DFT results

Mg/Sn co-doped zinc-blende GaN (8.33% Mg and 8.33% Sn, as fractions of cation sites), stress-free, Ga40Mg4Sn4N48 SQS supercell, one configuration; HSE06 on r²SCAN+rVV10 geometries (remark: not checked against measurements); relative energy with respect to the wurtzite phase: 10.3 meV per formula unit
rock-salt Al0.67Sc0.33N co-doped with 2.08 at.% Zn and 2.08 at.% Si (cation basis), stress-free, Al30Sc16SiZnN48 SQS supercell, one configuration; r²SCAN+rVV10 (remark: this method missed its lab check); relative energy with respect to the wurtzite phase: 123.5 meV per formula unit